DFT results

alpha-PbO2-type germanium dioxide, Ni on the Ge site (Ni_Ge), 1 out of 8 / HSE06 hybrid DFT (remark: doubtful) / calculated widest DOS gap near the Fermi level E_F 2.599 eV; vs observed: undoped GeO2 (rutile, P42/mnm): band gap = 4.68 eV
BaCoP2O7 (P-1) / r2SCAN+rVV10 / calculated widest DOS gap near the Fermi level E_F 1.896 eV / calculated E_gap (HOMO-LUMO) 1.896 eV